{"compound": "orthorhombic platinum monosilicide", "system": "(0 0 1) facet, 11.9 Å thick", "method": "DFT-PBE", "remark": "doubtful: it includes the strain energy of another functional's geometry", "surface energy [J/m²]": 1.4}
{"compound": "AlSb", "space_group": "F-43m", "system": "(110) surface, 8.8 Å film", "method": "PET-OMat-S (machine-learned potential)", "surface energy [J/m²]": 0.5}
{"compound": "ordered InP₀.₅Sb₀.₅", "space_group": "R3m, No. 160", "system": "(112̄0) facet, 8.8 Å thick", "method": "PBE+D3(BJ)", "remark": "doubtful: it includes the strain energy of another functional's geometry", "surface energy [J/m²]": 0.5}
{"compound": "AuLa", "space_group": "Pm3̄m, No. 221", "system": "(1 1 0) facet, 10.5 Å thick", "method": "DFT-PBEsol", "surface energy [J/m²]": 0.8}
{"compound": "orthorhombic CaCl2", "space_group": "Pnnm", "system": "(001) surface, 10.3 Å film", "method": "MACE-MPA-0 (machine-learned potential)", "remark": "doubtful", "surface energy [J/m²]": 0.4}
{"compound": "PbCdPd₄La₂", "space_group": "P3̄m1, No. 164", "system": "(101̄0) facet, 4.0 Å thick", "method": "PET-MAD-S 1.6 (machine-learned potential)", "surface energy [J/m²]": 1.3}
{"compound": "wurtzite boron nitride", "system": "(112̄0) facet, 12.7 Å thick", "method": "non-SCC DFTB+LJ (tight binding)", "surface energy [J/m²]": 1.5}
{"compound": "SnHfO₄", "space_group": "P2₁/m, No. 11", "system": "(0 1 0) facet, 6.9 Å thick", "method": "DFT-PBEsol", "surface energy [J/m²]": 1.3}
{"compound": "InGaO₃", "space_group": "R3̄, No. 148", "system": "(0001) facet, 14.1 Å thick", "method": "DFT-PBE", "remark": "doubtful: it includes the strain energy of another functional's geometry", "surface energy [J/m²]": 1.1}
{"compound": "C14 HfAl2", "space_group": "P63/mmc", "system": "(10-10) surface, 9.1 Å film", "method": "DFT-PBEsol", "remark": "doubtful: it includes the strain energy of another functional's geometry", "surface energy [J/m²]": 1.9}
{"compound": "ZnRu₂Si", "space_group": "P4/mmm, No. 123", "system": "(1 1 0) facet, 8.2 Å thick", "method": "PET-OMAD-S (machine-learned potential)", "surface energy [J/m²]": 2.0}
{"compound": "ordered Ta₀.₅Nb₀.₅N", "space_group": "Imm2, No. 44", "system": "(1 0 0) facet, 5.9 Å thick", "method": "DFT (r2SCAN)", "remark": "doubtful: it includes the strain energy of another functional's geometry", "surface energy [J/m²]": 3.2}
{"compound": "C54 titanium disilicide", "system": "(0 0 1) facet, 8.6 Å thick", "method": "WC", "remark": "doubtful: it includes the strain energy of another functional's geometry", "surface energy [J/m²]": 2.1}
{"compound": "Hf3C2N", "space_group": "Immm", "system": "(001) surface, 19.4 Å film", "method": "DFT-PBEsol", "surface energy [J/m²]": 4.2}
{"compound": "Ge₂SiC", "space_group": "R3m, No. 160", "system": "(112̄0) facet, 7.1 Å thick", "method": "rSCAN", "remark": "doubtful: it includes the strain energy of another functional's geometry", "surface energy [J/m²]": 1.0}
{"compound": "GaInNSb", "space_group": "R3m, No. 160", "system": "(112̄0) facet, 7.7 Å thick", "method": "PET-OMat-S (machine-learned potential)", "surface energy [J/m²]": 0.2}
{"compound": "ordered W₀.₅Mo₀.₅Si₂", "space_group": "Cmme, No. 67", "system": "(1 1 0) facet, 7.8 Å thick", "method": "WC", "remark": "doubtful: it includes the strain energy of another functional's geometry", "surface energy [J/m²]": 2.7}
{"compound": "PdPtSi₂", "space_group": "Pmc2₁, No. 26", "system": "(0 1 0) facet, 18.0 Å thick", "method": "SevenNet-0 (machine-learned potential)", "surface energy [J/m²]": 1.3}
{"compound": "MoGeSi", "space_group": "Cmcm, No. 63", "system": "(0 0 1) facet, 11.6 Å thick", "method": "SevenNet-0 (machine-learned potential)", "surface energy [J/m²]": 0.9}
{"compound": "CoVSi", "space_group": "Pnma, No. 62", "system": "(0 1 0) facet, 5.3 Å thick", "method": "PET-OMat-S (machine-learned potential)", "surface energy [J/m²]": 2.8}
{"compound": "rock-salt tin monoarsenide", "space_group": "Fm3̄m, No. 225", "system": "(0 0 1) facet, 11.4 Å thick", "method": "SevenNet-0 (machine-learned potential)", "surface energy [J/m²]": 0.2}
{"compound": "FeMoSi2", "space_group": "P21", "system": "(100) surface, 14.0 Å film", "method": "PW91", "remark": "doubtful: it includes the strain energy of another functional's geometry", "surface energy [J/m²]": 2.6}
{"compound": "HfNb3N4", "space_group": "Imm2", "system": "(100) surface, 4.5 Å film", "method": "DFT-PBE", "surface energy [J/m²]": 2.4}
{"compound": "zinc-blende aluminium arsenide", "system": "(1 1 0) facet, 10.1 Å thick", "method": "DFT (r2SCAN)", "remark": "doubtful: it includes the strain energy of another functional's geometry", "surface energy [J/m²]": 0.9}
{"compound": "ZnPbO₂", "space_group": "P2₁/m, No. 11", "system": "(0 1 0) facet, 12.9 Å thick", "method": "DFT (r2SCAN)", "remark": "doubtful: the cells may differ in a second way, such as a distortion that only some of them made, so their differences needn't come from the stated change", "surface energy [J/m²]": 0.4}
{"compound": "AlGaCu₂O₄", "space_group": "P3̄m1, No. 164", "system": "(112̄0) facet, 5.9 Å thick", "method": "MACE-MPA-0 (machine-learned potential)", "surface energy [J/m²]": 1.0}
{"compound": "Al₄ZnPd", "space_group": "R3̄m, No. 166", "system": "(112̄0) facet, 6.2 Å thick", "method": "DFT (r2SCAN)", "remark": "doubtful: it includes the strain energy of another functional's geometry", "surface energy [J/m²]": 1.3}
{"compound": "GaCsS₂-mC16", "system": "(0 0 1) facet, 8.3 Å thick", "method": "PET-OMat-S+D3(BJ) (machine-learned potential)", "surface energy [J/m²]": 0.5}
{"compound": "bcc elemental iron", "system": "(1 1 1) facet, 9.8 Å thick", "method": "DFT-PBE", "surface energy [J/m²]": 2.8, "experiment": "Fe (δ, Im-3m): mean surface energy = 2.08 J/m² (polycrystal)"}
{"compound": "wurtzite InN", "space_group": "P63mc", "system": "(10-10) surface, 9.3 Å film", "method": "PET-OMat-S (machine-learned potential)", "surface energy [J/m²]": 1.2}
{"compound": "beta-Y2Si2O7", "space_group": "C2/m", "system": "(110) surface, 10.8 Å film", "method": "MACE-MPA-0+D3(BJ) (machine-learned potential)", "surface energy [J/m²]": 1.2}
{"compound": "PtPb4", "space_group": "Ccce", "system": "(001) surface, 10.0 Å film", "method": "DFT-PBEsol", "surface energy [J/m²]": 0.6}